First-principles data

Within HSE06@PBE, the (010) face of Cd1 Hg2 S4 Zn1 [Cm, #8] (4.1 Å thick film) is found to have a calculated direct band gap of 2.586 eV.